DFT (r2SCAN) gives EuAgScS3 (space group No. 12) an Ag-4d N(EF) per eV per Ag atom of 0.004, a Eu-5d N(EF) per eV per Eu atom of 0.022, a Eu-4f N(EF) per eV per Eu atom of 1.42, a Sc-3d N(EF) per eV per Sc atom of 0.033 and a S-3p N(EF) per eV per S atom of 0.011.

DFT (r2SCAN) gives Y2RuSn2 (space group Ibam) a principal component of the electric field gradient at the yttrium site of -3.48 ×10²¹ V/m², an Y-site field-gradient asymmetry parameter of 0.89, a principal component of the electric field gradient at the ruthenium site of 6.31 ×10²¹ V/m², a Ru-site field-gradient asymmetry parameter of 0.67, a Ru NQCC (absolute value) of 70.2 MHz and a highest zero-field quadrupole resonance frequency of the Ru nuclei of 19.6 MHz.